First-principles data

formula  space group  case  theory  remark  result
CuIn₅S₄Se₄  P4̄2m  neutral In vacancy (next to 2 S and 2 Se), 28 atoms per supercell  DFT-LDA  doubtful: the moment doesn't fit the electron count, so bands are partly filled on this k-mesh  M_tot per cell 2.291 μ_B; maximum local spin moment 0.505 μ_B
Li₈SrCaBi₄  P2/m  -  DD-RSH-CAM  -  median optical transition energy E_med 3.327 eV
LuPb₂(101) surface  I4/mmm  thickness t = 10.9 Å  HSE  doubtful: it includes the strain energy of another functional's geometry  surface energy per unit area 0.6 J/m²
Ta6Ru5Rh  C2/m  (100) surface, 12.5 Å film  r²SCAN  -  electronic DOS in a window of about ±0.2 eV centered on the Fermi energy 0.857 states/eV per atom
Mg₂Ge₂SbAs₂P  C2  -  HSE12  -  volume 25 Å³ per atom
CaSc₂In₉  P4/mmm  neutral Ca-on-Sc antisite, 24 atoms per supercell  GGA-PBEsol  -  electronic DOS in a window of about ±0.4 eV centered on the Fermi energy 0.462 states/eV per atom
VCu3O6  Cmc21  -  r²SCAN  -  formation energy -1.3 eV/atom
BaPtGaSn₂  I4mm  substitutional Eu impurity at the Ba site, 1 out of 5  GGA-PBEsol  -  unit cell dimension a 4.730 Å; lattice constant c 10.84 Å; mean dopant–neighbour distance over the 17 closest atoms 3.581 Å; relative change in mean atomic volume -1.270 %